{"formula": "gas-phase dissociative electron attachment e⁻ + NbF5(OMe2) → NbF4(OMe2)⁻ (as loosely held pieces) + F", "xc": "B2GP-PLYP-D3(BJ)//ωB97X-D3(BJ)", "remark": "not checked against measurements", "thermodynamic energy threshold E_thr at 0 K [eV]": 4.55}
{"formula": "gas-phase ligand-exchange TS for GaF₃ + GeH₄ → GaHF₂ + GeH₃F", "case": "singlet path", "xc": "ωB97X-D3(BJ)", "d(Ge–F) of the forming bond [Å]": 2.06, "Mayer bond order of the incipient Ge···F bond": 0.37}
{"formula": "a-In–Ga–Zn–O with cation ratio In:Ga:Zn = 3:2:1", "case": "In atom (bonded to 4 O and 1 H; to 5 O without the defect; 1.87 Å from the defect) at interstitial H (charge -1; as H on metal; nearest metals In at 1.8 Å, In at 1.9 Å, In at 2.7 Å, In at 3.0 Å and Zn at 3.2 Å)", "xc": "r2SCAN", "remark": "such values missed their lab check, which had only other elements; a learned potential made the glass; usually not the lowest form at this charge", "¹¹⁵In quadrupole coupling C_Q (eQV_zz/h) [MHz]": 304, "ηQ": 0.72}
{"formula": "amorphous In-Ga oxide (In:Ga = 2:1)", "case": "O atom (bonded to 2 In and 1 Ga; 3.37 Å from the defect) at an O vacancy with one H 2.6 Å away (charge -1; as H on metal; the missing O was bonded to 2 In and 1 Ga; the metals nearest to the vacant site are In at 1.4 Å, In at 1.9 Å, Ga at 2.2 Å, In at 3.4 Å and In at 3.4 Å)", "xc": "LAK on r²SCAN geometries", "remark": "such values missed their lab check; a learned potential made the glass; metals trap two of the electrons, and in HSE06 such forms are almost never as stable as charge +1", "C_Q(¹⁷O) [MHz]": 5.31}
{"formula": "pristine Rh(111)", "case": "ordered monolayer of the thiol C12H23F3S (R-SH → RS* + ½ H2, R = 12,12,12-trifluorododecyl), 4.6 molecules per nm², 2 per cell", "xc": "rev-vdW-DF2", "remark": "not checked against measurements", "reaction energy per molecule relative to the uncoated surface and gas-phase molecules (negative = favorable) [eV]": -2.92, "SAM formation energy per area vs the unfunctionalized surface and gas-phase precursor (favorable when negative) [eV/nm²]": -13.4, "Φ_bare [eV]": 5.46}
{"formula": "nitrogen on the oxygen site with added hydrogen near the interface of a-Al₂O₃ on a-In₃GaZn₂O₈", "case": "0.1 Å into the amorphous In3GaZn2O8 from interface 1", "xc": "HISS", "remark": "one site in one model; includes a wider rearrangement of the stack; its depth differs with its charge; the passivant doesn't stay bonded at the defect; an unsure charge correction; not checked against measurements", "binding energy Eb referenced to an isolated H atom, positive for a bound state, for the Fermi level at the valence band maximum of amorphous In₃GaZn₂O₈ [eV]": 5.22}
{"formula": "a-In–Ga–Zn–O with cation ratio In:Ga:Zn = 1:3:6", "case": "Ga atom (bonded to 4 O; 2.52 Å from the defect) at an O vacancy (charge +2; the missing O was bonded to 2 Ga and 2 Zn; nearest metals Zn at 2.1 Å, Ga at 2.5 Å, Zn at 2.5 Å, Ga at 3.3 Å and Ga at 3.3 Å)", "xc": "HSE06 on r²SCAN geometries", "remark": "such values missed their lab check; a learned potential made the glass; includes a lasting rearrangement of the glass", "nuclear quadrupole coupling constant C_Q of ⁷¹Ga [MHz]": 28.6}
{"formula": "Al–As bond cleavage in Al(OH)₂(H₂O)-AsH₂ (a cluster model of AlAs) by HF in aqueous solution", "case": "3 further explicit waters, etchant at 1 mol/L, a path on which the metal first binds the new group", "xc": "ωB97M-V/SMD//B3LYP-D4", "remark": "this method missed its lab check; the change with temperature is unreliable; the metal has fewer neighbors than in many solids, so may react far more easily than its film; the metal may hold too few waters; ωB97M-V's barriers on metals are below measured ones", "effective activation Gibbs energy at 80 °C (maximum rise above the lowest preceding minimum, reactants included) [kJ mol⁻¹]": 53.7, "per-bond log10 TST rate (rate in s⁻¹) for 1 M etchant at T = 80 °C": 4.9}
{"formula": "reaction Ir(MeCp)(cod)* → Ir(cyclo[CCH2CH2CHCHCH2CH2CH])(MeCp)* + H* on Ir(211) precovered with 5.5 H per nm²", "case": "1.82 nm² cell, cod: 1,5-cyclooctadiene", "xc": "rev-vdW-DF2", "remark": "this method missed its lab check on clean surfaces' barriers; the barrier may be far too high, as the path may not begin at the reactant's lowest pose; it binds differently on the clean surface", "ΔΔE_TS (covered − clean, each vs. gas phase) [eV]": 1.60}
{"formula": "near-interface N_O in an a-Al₂O₃/a-InGa₃Zn₂O₈ stack", "case": "1.2 Å into the amorphous Al2O3 from interface 1, at a site bonded to 2 Al + 1 Ga", "xc": "r2SCAN", "remark": "one site in one model; not converged with the cell's size; the same calculation in HSE06 missed its lab check", "effective correlation energy U for defect charge q = 0 [eV]": 0.26}
{"formula": "the reaction Si2Cl6* → SiCl2SiCl3* + Cl* on Si-terminated tetragonal MoSi2(112) precovered with 1.8 C6H6 per nm²", "case": "1.65 nm² cell", "xc": "harmonic transition-state theory on RPBE//rev-vdW-DF2", "remark": "may be too fast, as any rise to the separated fragments isn't counted; the reactant is unbound in this method, so this means little", "log10 of the rate constant of the forward reaction in s⁻¹ at 200 °C": 3.9, "log10 of the rate constant of the forward reaction in s⁻¹ at 300 °C": 5.4, "log10 of the rate constant of the forward reaction in s⁻¹ at 400 °C": 6.4}
{"formula": "Re_6 cluster adsorbed on Al(111)", "case": "lowest heaped or upright form", "xc": "r²SCAN+rVV10", "minimum Re–Re distance within the cluster [Å]": 2.34, "distance to the nearest surface Al atom [Å]": 2.47, "cluster net spin magnetic moment from Hirshfeld analysis [μ_B]": 1.2, "energy to detach the cluster from the support with its shape held frozen (positive if bound) [eV]": 12.99}
{"formula": "β-Si3N4(0001) with 6.0 NH2 and 6.0 NH per nm²", "case": "band of the rock of CH3 bonded to N (mixed with the rock of CH3 bonded to C; the higher in wavenumber of 2 such; 2 modes per cell) at the reacting site before the step N-Hf(NH2)(NEtMe)2* + NH3 → N-Hf(NH2)2(NEtMe)* + HNEtMe (earlier: Hf(NEtMe)4 binds at N-H and loses NEtMe as HNEtMe, then NH3 replaces the grafted group's NEtMe with NH2, releasing HNEtMe), 1.5 nm² cell", "xc": "rev-vdW-DF2", "remark": "not checked against measurements", "IR intensity per cell with the field normal to the surface [km/mol]": 12}
{"formula": "Al on Si's site near the interface of Si3N4 on the polar faces of Al0.25Ga0.75N", "case": "2.6 Å into the amorphous Si3N4 from interface 1, the metal face, (0001), of Al0.25Ga0.75N against Si3N4, at a site bonded to 4 N, Fermi level at the VBM of Al0.25Ga0.75N, against fcc Al and Si", "xc": "HSE06", "remark": "one site in one model; the defect moves or rebonds away from this site; a hybrid's energy for a metal is a doubtful reference; not checked against measurements", "formation energy for a defect charge of 0 [eV]": 1.74, "formation energy for a defect charge of -1 [eV]": 2.69}
{"formula": "hydroxylated β-Ga2O3(010), with 5.8 terminal OH and 5.8 bridging OH per nm²", "case": "N atom (in C8H26HfN4; bonded to H, 2 C and Hf; donating an H bond to O; one of 2 alike) of reacted Hf(NMe2)4 (turned into C8H26HfN4 (with H2 from the slab, on O)), coverage 0.73 per nm²", "xc": "HSE06 ΔSCF on r²SCAN+rVV10 geometries", "remark": "its lab check passed, but had no case like this; other products may be lower", "binding energy Eb of the nitrogen 1s level with respect to the vacuum level of the surface without adsorbates (calibrated to one measured line) [eV]": 404.83}
{"formula": "amorphous GaZnO_x (Ga/Zn = 1/2)", "case": "Ga atom (bonded to 4 O; 2.92 Å from the defect) at interstitial H (charge -1; as H on metal; nearest metals Zn at 1.6 Å, Zn at 1.7 Å, Zn at 2.3 Å, Zn at 2.5 Å and Ga at 2.9 Å)", "xc": "HSE06 on r²SCAN geometries", "remark": "such values missed their lab check; a learned potential made the glass; usually not the lowest form at this charge", "nuclear quadrupole coupling constant C_Q of ⁷¹Ga [MHz]": 16.2}